Calculated properties

Compound; Case; Theory; Remark; Result
organosilicate glass (SiCOH) with CH2 as a quarter of its bridges (modelled as Si32C16O48H32); reaction Si-C + H2 → Si-H + H-C of one molecule with one Si-C bond, at one 1.87 Å bond picked as typical, with the attacked Si bonded to 1 O and 3 C, and the leaving C to 2 H and 2 Si at angles of 109°, 110° and 116° to the bond; transition-state theory on r2SCAN+rVV10; "not checked against measurements; the glass is a bond-switching model; other bonds change too; no tunnelling or back reaction"; "log10 of the attempt frequency in s⁻¹ at 25 °C, including the zero-point energy factor 10.0; log10 of the reaction rate constant k in s⁻¹ at 400 °C, starting from the molecular precursor state beside the bond -13.4; log10 of the number of reactions per bond per second at 400 °C when equilibrated with the gas at 1 bar -17.0; log10 of the attempt frequency in s⁻¹ at 400 °C, including the zero-point energy factor 10.1; log10 of the reaction rate constant k in s⁻¹ at 900 °C, starting from the molecular precursor state beside the bond -3.5; log10 of the number of reactions per bond per second at 900 °C when equilibrated with the gas at 1 bar -7.0"
Si₃₆O₇₅H₆ model of amorphous SiO₂ with a 1:6 OH-to-Si ratio; reaction Si-O + NH3 → Si-NH2 + H-O of one molecule with one Si-O bond, for one representative 1.61 Å Si–O bond, attacked Si coordinated by 4 O, leaving O by 2 Si, Si–O–Si angle 134°; transition-state theory on r2SCAN+rVV10; "not checked against measurements; the glass is a bond-switching model; rough, as the saddle's unstable mode wasn't resolved; no tunnelling or back reaction"; log10 of the attempt frequency in s⁻¹ at 900 °C, including the zero-point energy factor 10.9
organosilicate glass (SiCOH) with two methyl groups to three Si (modelled as Si27C18O45H54); reaction Si-CH3 + HBr → Si-Br + CH4 of one molecule with one Si-CH3 bond, at one 1.85 Å bond picked as typical, with the attacked Si bonded to 3 O and 1 C, and the leaving C to 3 H and 1 Si at angles of 108°, 112° and 113° to the bond; transition-state theory on r2SCAN+rVV10; "not checked against measurements; the glass is a bond-switching model; a higher saddle may lie on the way; no tunnelling or back reaction"; "log10 of the attempt frequency in s⁻¹ at 25 °C, including the zero-point energy factor 11.8; log10 of the reaction rate constant k in s⁻¹ at 400 °C, starting from the molecular precursor state beside the bond -0.8; log10 of the number of reactions per bond per second at 400 °C when equilibrated with the gas at 1 bar -5.9; log10 of the attempt frequency in s⁻¹ at 400 °C, including the zero-point energy factor 12.2; log10 of the reaction rate constant k in s⁻¹ at 900 °C, starting from the molecular precursor state beside the bond 4.9; log10 of the number of reactions per bond per second at 900 °C when equilibrated with the gas at 1 bar -1.0"
phosphosilicate glass with one P to eight Si (modelled as Si32P4O74); reaction P-O + H2 → P-H + H-O of one molecule with one P-O bond, at one 1.55 Å bond picked for a low transition state, with the attacked P bonded to 4 O, and the leaving O to 1 P and 1 Si at an angle of 147° to the bond; transition-state theory on r2SCAN+rVV10; "not checked against measurements; the glass is a bond-switching model; the highest of 2 saddles; the H passes by way of another atom; a higher saddle may lie on the way; no tunnelling or back reaction"; "log10 of the attempt frequency in s⁻¹ at 25 °C, including the zero-point energy factor 11.8; log10 of the reaction rate constant k in s⁻¹ at 400 °C, starting from the molecular precursor state beside the bond -4.1; log10 of the number of reactions per bond per second at 400 °C when equilibrated with the gas at 1 bar -9.2; log10 of the attempt frequency in s⁻¹ at 400 °C, including the zero-point energy factor 11.5; log10 of the reaction rate constant k in s⁻¹ at 900 °C, starting from the molecular precursor state beside the bond 2.3; log10 of the number of reactions per bond per second at 900 °C when equilibrated with the gas at 1 bar -2.5"
glassy Si₂N₂O; reaction Si-O + H2 → Si-H + H-O of one molecule with one Si-O bond, scission of a representative 1.64 Å bond, with 1 O and 3 N around the attacked silicon and 2 Si subtending 157° at the leaving oxygen; transition-state theory on r2SCAN+rVV10; "not checked against measurements; a learned potential made the glass; no tunnelling or back reaction"; log10 of the attempt frequency in s⁻¹ at 900 °C, including the zero-point energy factor 12.2
a-SiOCN (11 at.% H, Si₄₀O₄₀N₁₈C₁₀H₁₄ supercell); reaction Si-N + NH3 → Si-NH2 + H-N of one molecule with one Si-N bond, single representative site, d(Si–N) = 1.77 Å, attacked Si coordination: 1 O + 3 N, leaving N coordination: 3 Si, ∠Si–N–Si = 119° and 122° to the breaking bond; transition-state theory on r2SCAN+rVV10; "not checked against measurements; the glass is a bond-switching model; the highest of 2 saddles; no tunnelling or back reaction"; log10 of the attempt frequency in s⁻¹ at 900 °C, including the zero-point energy factor 11.7
amorphous hydrogenated silicon carbide (a-SiC:H) containing 42 at.% hydrogen (Si₄₀C₄₄H₆₀ model); reaction Si-Si + NH3 → Si-NH2 + H-Si of one molecule with one Si-Si bond, at one 2.39 Å bond picked for a low transition state, with the attacked Si bonded to 2 C and 2 Si, and the leaving Si to 1 H, 2 C and 1 Si at angles of 98°, 116° and 116° to the bond; transition-state theory on r2SCAN+rVV10; "not checked against measurements; the glass is a bond-switching model; no tunnelling or back reaction"; log10 of the attempt frequency in s⁻¹ at 900 °C, including the zero-point energy factor 11.8
fluorosilicate glass (SiOF) with 7% F (modelled as Si36F8O68); reaction Si-O + NH3 → Si-NH2 + H-O of one molecule with one Si-O bond, at one 1.63 Å bond picked for a low transition state and for a low product, with the attacked Si bonded to 4 O, and the leaving O to 2 Si at an angle of 123° to the bond; transition-state theory on r2SCAN+rVV10; "not checked against measurements; the glass is a bond-switching model; other bonds change too; includes the molecule's move from another atom, where it may react more easily; no tunnelling or back reaction"; "log10 of the attempt frequency in s⁻¹ at 25 °C, including the zero-point energy factor 13.8; log10 of the reaction rate constant k in s⁻¹ at 400 °C, starting from the molecular precursor state beside the bond 6.7; log10 of the attempt frequency in s⁻¹ at 400 °C, including the zero-point energy factor 13.1; log10 of the reaction rate constant k in s⁻¹ at 900 °C, starting from the molecular precursor state beside the bond 9.2; log10 of the attempt frequency in s⁻¹ at 900 °C, including the zero-point energy factor 12.9"
amorphous sp²-bonded BN; reaction B-N + H2 → B-H + H-N of one molecule with one B-N bond, at one 1.44 Å bond picked as typical, with the attacked B bonded to 3 N, and the leaving N to 3 B at angles of 110° and 119° to the bond; transition-state theory on r2SCAN+rVV10; "not checked against measurements; the glass is a bond-switching model; other bonds change too; no tunnelling or back reaction"; "log10 of the attempt frequency in s⁻¹ at 25 °C, including the zero-point energy factor 10.5; log10 of the reaction rate constant k in s⁻¹ at 400 °C, starting from the molecular precursor state beside the bond -4.3; log10 of the number of reactions per bond per second at 400 °C when equilibrated with the gas at 1 bar -9.1; log10 of the attempt frequency in s⁻¹ at 400 °C, including the zero-point energy factor 10.8; log10 of the reaction rate constant k in s⁻¹ at 900 °C, starting from the molecular precursor state beside the bond 2.1; log10 of the number of reactions per bond per second at 900 °C when equilibrated with the gas at 1 bar -2.5"
hydrogenated amorphous silicon carbonitride (SiCN:H) with 39% H (modelled as Si36N22C28H54); reaction Si-N + HF → Si-F + H-N of one molecule with one Si-N bond, at one 1.76 Å bond picked for a low transition state, with the attacked Si bonded to 1 H, 1 N and 2 C, and the leaving N to 3 Si at angles of 106° and 117° to the bond; transition-state theory on r2SCAN+rVV10; "not checked against measurements; the glass is a bond-switching model; the highest of 2 saddles; rough, as the saddle's unstable mode wasn't resolved; no tunnelling or back reaction"; log10 of the attempt frequency in s⁻¹ at 900 °C, including the zero-point energy factor 12.5
amorphous SiO2; reaction Si-O + CH3OH → Si-OCH3 + H-O of one molecule with one Si-O bond, at one 1.63 Å bond picked for a low transition state, with the attacked Si bonded to 4 O, and the leaving O to 2 Si at an angle of 125° to the bond; transition-state theory on r2SCAN+rVV10; "not checked against measurements; a learned potential made the glass; no tunnelling or back reaction"; log10 of the attempt frequency in s⁻¹ at 900 °C, including the zero-point energy factor 13.3
Si₄₄O₆₆ model of amorphous SiOₓ with x = 1.5; reaction Si-Si + NH3 → Si-NH2 + H-Si of one molecule with one Si-Si bond, at one 2.34 Å bond picked as typical, with the attacked Si bonded to 2 O and 2 Si, and the leaving Si to 4 Si at angles of 96°, 97° and 104° to the bond; transition-state theory on r2SCAN+rVV10; "not checked against measurements; the glass is a bond-switching model; other bonds change too; the highest of 2 saddles; includes the molecule's move from another atom, where it may react more easily; no tunnelling or back reaction"; "log10 of the attempt frequency in s⁻¹ at 25 °C, including the zero-point energy factor 13.0; log10 of the reaction rate constant k in s⁻¹ at 400 °C, starting from the molecular precursor state beside the bond -11.3; log10 of the attempt frequency in s⁻¹ at 400 °C, including the zero-point energy factor 12.7; log10 of the reaction rate constant k in s⁻¹ at 900 °C, starting from the molecular precursor state beside the bond -1.2; log10 of the attempt frequency in s⁻¹ at 900 °C, including the zero-point energy factor 12.6"
amorphous SiBCN with 8% H (modelled as Si28B24N54C8H10); reaction Si-C + H2O → Si-OH + H-C of one molecule with one Si-C bond, at one 1.81 Å bond picked as typical, with the attacked Si bonded to 2 N and 2 C, and the leaving C to 2 B and 2 Si at angles of 81°, 104° and 132° to the bond; transition-state theory on r2SCAN+rVV10; "not checked against measurements; the glass is a bond-switching model; other bonds change too; the attacked bond doesn't fully break; no tunnelling or back reaction"; "log10 of the attempt frequency in s⁻¹ at 25 °C, including the zero-point energy factor 13.3; log10 of the attempt frequency in s⁻¹ at 400 °C, including the zero-point energy factor 12.3; log10 of the attempt frequency in s⁻¹ at 900 °C, including the zero-point energy factor 12.0"
organosilicate glass (SiCOH) with one methyl group to each Si (modelled as Si22C22O33H66); reaction Si-O + HF → Si-F + H-O of one molecule with one Si-O bond, at one 1.63 Å bond picked for a low transition state, with the attacked Si bonded to 3 O and 1 C, and the leaving O to 2 Si at an angle of 132° to the bond; transition-state theory on r2SCAN+rVV10; "not checked against measurements; the glass is a bond-switching model; the highest of 2 saddles; a higher saddle may lie on the way; no tunnelling or back reaction"; log10 of the attempt frequency in s⁻¹ at 900 °C, including the zero-point energy factor 12.0
amorphous silicon nitride with 20 at.% incorporated H (SiN:H, simulated as Si₄₄N₆₂H₂₆); reaction Si-H + H2O → Si-OH + H2 of one molecule with one Si-H bond, at one Si–H bond of length 1.48 Å chosen for a low saddle-point energy, with nearest neighbours 1 H and 3 N for the attacked atom and 1 Si for the leaving atom; transition-state theory on r2SCAN+rVV10; "not checked against measurements; the glass is a bond-switching model; other bonds change too; no tunnelling or back reaction"; log10 of the attempt frequency in s⁻¹ at 900 °C, including the zero-point energy factor 11.5
BPSG with an atomic ratio B:P:Si = 3:2:14 (modeled as Si₂₈B₆P₄O₇₅); reaction P-O + H2O → P-OH + H-O of one molecule with one P-O bond, at a representative 1.56 Å P–O bond, attacked P coordinated by 4 O, leaving O by 1 P and 1 Si, P–O–Si angle 147°; transition-state theory on r2SCAN+rVV10; "not checked against measurements; the glass is a bond-switching model; other bonds change too; the highest of 2 saddles; the H passes by way of another atom; includes the molecule's move from another atom, where it may react more easily; a higher saddle may lie on the way; no tunnelling or back reaction"; "log10 of the attempt frequency in s⁻¹ at 25 °C, including the zero-point energy factor 14.8; log10 of the reaction rate constant k in s⁻¹ at 400 °C, starting from the molecular precursor state beside the bond 0.9; log10 of the attempt frequency in s⁻¹ at 400 °C, including the zero-point energy factor 14.1; log10 of the reaction rate constant k in s⁻¹ at 900 °C, starting from the molecular precursor state beside the bond 6.3; log10 of the attempt frequency in s⁻¹ at 900 °C, including the zero-point energy factor 13.9"
amorphous Hf2Si2O5N2; reaction Si-N + NH3 → Si-NH2 + H-N of one molecule with one Si-N bond, at one 1.69 Å bond picked as typical, with the attacked Si bonded to 2 O and 2 N, and the leaving N to 3 Si at angles of 120° and 151° to the bond; transition-state theory on r2SCAN+rVV10; "not checked against measurements; a learned potential made the glass; other bonds change too; includes the molecule's move from another atom, where it may react more easily; the attacked bond doesn't fully break; no tunnelling or back reaction"; "log10 of the attempt frequency in s⁻¹ at 25 °C, including the zero-point energy factor 13.5; log10 of the attempt frequency in s⁻¹ at 400 °C, including the zero-point energy factor 12.7; log10 of the attempt frequency in s⁻¹ at 900 °C, including the zero-point energy factor 12.5"
borosilicate glass with four B to 15 Si (modelled as Si30B8O72); reaction B-O + H2O → B-OH + H-O of one molecule with one B-O bond, at one 1.37 Å bond picked for a low product, with the attacked B bonded to 3 O, and the leaving O to 2 B at an angle of 130° to the bond; transition-state theory on r2SCAN+rVV10; "not checked against measurements; the glass is a bond-switching model; no tunnelling or back reaction"; "log10 of the attempt frequency in s⁻¹ at 25 °C, including the zero-point energy factor 14.7; log10 of the reaction rate constant k in s⁻¹ at 400 °C, starting from the molecular precursor state beside the bond 6.7; log10 of the number of reactions per bond per second at 400 °C when equilibrated with the gas at 1 bar 1.6; log10 of the attempt frequency in s⁻¹ at 400 °C, including the zero-point energy factor 13.6; log10 of the reaction rate constant k in s⁻¹ at 900 °C, starting from the molecular precursor state beside the bond 9.3; log10 of the number of reactions per bond per second at 900 °C when equilibrated with the gas at 1 bar 3.2"
amorphous GeSe2; reaction Se-Se + HF → Se-F + H-Se of one molecule with one Se-Se bond, at one 2.41 Å bond picked for a low transition state and for a low product, with the attacked Se bonded to 1 Ge and 1 Se, and the leaving Se to 1 Ge and 1 Se at an angle of 86° to the bond; transition-state theory on r2SCAN+rVV10; "not checked against measurements; a learned potential made the glass; no tunnelling or back reaction"; "log10 of the attempt frequency in s⁻¹ at 25 °C, including the zero-point energy factor 12.9; log10 of the reaction rate constant k in s⁻¹ at 400 °C, starting from the molecular precursor state beside the bond 1.1; log10 of the number of reactions per bond per second at 400 °C when equilibrated with the gas at 1 bar -0.8; log10 of the attempt frequency in s⁻¹ at 400 °C, including the zero-point energy factor 11.7; log10 of the reaction rate constant k in s⁻¹ at 900 °C, starting from the molecular precursor state beside the bond 5.3; log10 of the number of reactions per bond per second at 900 °C when equilibrated with the gas at 1 bar 1.9"
carbon-doped oxide (SiCOH) with one CH3 for every three Si (amorphous Si₃₀C₁₀O₅₅H₃₀ model); reaction Si-CH3 + NH3 → Si-NH2 + CH4 of one molecule with one Si-CH3 bond, at one 1.84 Å Si–C linkage selected for a low-energy saddle point, target Si bonded to 3 O and 1 C, leaving C to 3 H and 1 Si, with Si–C–X angles of 107°, 113° and 114°; transition-state theory on r2SCAN+rVV10; "not checked against measurements; the glass is a bond-switching model; no tunnelling or back reaction"; log10 of the attempt frequency in s⁻¹ at 900 °C, including the zero-point energy factor 12.7
amorphous C₉₆H₅₄ (a-C:H, [H] = 36 at.%); reaction C=C + H2O → C(OH)-CH of one molecule with one C=C bond, at one 1.34 Å bond picked as typical, with the attacked C bonded to 1 H and 2 C, and the double bond's other C to 3 C at angles of 117° and 126° to the bond; transition-state theory on r2SCAN+rVV10; "not checked against measurements; the glass is a bond-switching model; no tunnelling or back reaction"; log10 of the attempt frequency in s⁻¹ at 900 °C, including the zero-point energy factor 12.8
amorphous silicon oxycarbide with 9% C and no H (modelled as Si42C10O64); reaction Si-C + H2O → Si-OH + H-C of one molecule with one Si-C bond, at one 1.89 Å bond picked as typical, with the attacked Si bonded to 3 O and 1 C, and the leaving C to 4 Si at angles of 107°, 114° and 117° to the bond; transition-state theory on r2SCAN+rVV10; "not checked against measurements; the glass is a bond-switching model; no tunnelling or back reaction"; log10 of the attempt frequency in s⁻¹ at 900 °C, including the zero-point energy factor 12.8
glassy La₂Si₂O₇; reaction Si-O + H2O → Si-OH + H-O of one molecule with one Si-O bond, at one 1.61 Å bond between the attacked Si (bonded to 4 O) and the leaving O (bonded to 1 Si and 2 La, at 115° and 144° to the bond), selected for its low transition state; transition-state theory on r2SCAN+rVV10; "not checked against measurements; a learned potential made the glass; other bonds change too; the highest of 2 saddles; includes the molecule's move from another atom, where it may react more easily; the attacked bond doesn't fully break; no tunnelling or back reaction"; "log10 of the attempt frequency in s⁻¹ at 25 °C, including the zero-point energy factor 13.3; log10 of the attempt frequency in s⁻¹ at 400 °C, including the zero-point energy factor 13.2; log10 of the attempt frequency in s⁻¹ at 900 °C, including the zero-point energy factor 13.3"